Calculated properties

DFT (r2SCAN) gives bismuth substituting for tellurium (site 2 of 2) in ordered CdS0.25Te0.75 (Pmm2, #25) (substitution level 1/12) a cell length a of 4.495 Å, a b-axis lattice constant of 9.019 Å, a c-axis length of 6.433 Å, a mean distance between the dopant and its 4 nearest neighbours of 2.830 Å and a volume change per atom of 0.304 %.

r²SCAN+D3(BJ)-ATM gives the (100) surface of Au5Cu (Cmmm) (9.8 Å film) a surface energy per unit area of 1.37 J/m^2.

MACE-MPA-0 (machine-learned potential) gives nickel substituting for vanadium (site 3 of 3) in VWN2 (vanadium tungsten nitride) (P3m1, #156) (substitution level 1/12) an energy of substitution of 2.30 eV.

DFT (r2SCAN) gives platinum substituting for palladium (site 1 of 7) in Mo-Pd compound Mo3Pd13 (Amm2, #38) (substitution level 1/26) an energy of substitution of -0.25 eV.

HISS gives the ordered Mn2Ga0.5Al0.5 (100) surface (Cmmm, #65) (d_slab = 5.8 Å) a magnetic moment per atom of 2.55 Bohr magnetons per atom.

N12-SX gives the (100) face of FrTl2Cl3 (francium thallium chloride) (I4/mmm, #139) (d_slab = 4.7 Å) a calculated energy band gap of 4.61 eV.

N12-SX gives the CdGeO3 (001) surface (C2/c, #15) (d_slab = 7.9 Å) an EA of 4.84 eV.

DFT (PBEsol) gives As substituting for S (2-fold site) in NaH2S2O4 (C2) (1 in 8) an energy of substitution of 1.16 eV.

hybrid DFT (HSE06) gives Al2B3P4As (R3m, #160) a calculated minimum vertical band gap of 2.252 eV.

DFT (PBEsol) gives the (100) face of BaAl2S4 (barium aluminum sulfide) (P4/nbm, #125) (d_slab = 15.3 Å) a surface energy per unit area of 0.26 J/m^2.

hybrid DFT (HSE06) predicts that the (11-20) face of AuGaS2 (gold gallium sulfide) (R-3m, #166) (d_slab = 5.4 Å) (remark: doubtful: the cell's symmetry or starting geometry may have kept it from a lower structure) has an EA of 4.23 eV.

DFT (r2SCAN) gives the (010) surface of TiCoAl4 (Amm2) (7.8 Å film) a WF of 4.33 eV.